DFT results

Sr3IrO6 [C2/m]
functional: r2SCAN
volume: 14.9 Å³/atom

tetragonal Pt6ZnSb [P4/mmm], neutral Pt vacancy (V_Pt) (next to 8 Pt and 4 Zn), vs. pure elements, 32 atoms/cell
functional: PET-OMAD-S (machine-learned potential)
defect formation energy: 1.66 eV